First-principles data

| crystal | symmetry | case | method | remark | change in the rigid work of separation per Mo atom (from the pure crystal's) [eV] | peak traction (in rigid separation, estimated at r2SCAN's peak opening) [GPa] | relative change in the peak traction (from the pure crystal's, estimated at r2SCAN's peak opening) [%] |
|---|---|---|---|---|---|---|---|
| iridium | Fm-3m, #225 | decohesion at a (111) layer of molybdenum atoms substituting for iridium, Mo areal density 3.91 nm⁻², i.e. 1 per 4 in-plane primitive cells, uncharged cell, interlayer spacing 2.22 Å at the cut | PBEsol on rescaled r²SCAN geometries | not checked against measurements | 0.50 | 45.9 | 2.5 |
| ruthenium | P6$_{3}$/mmc, #194 | decohesion at a (0001) layer of molybdenum atoms substituting for ruthenium, Mo areal density 3.95 nm⁻², i.e. 1 per 4 in-plane primitive cells, uncharged cell, interlayer spacing 2.13 Å at the cut | r²SCAN+rVV10 on r²SCAN geometries | not checked against measurements | 0.05 | 41.9 | -0.3 |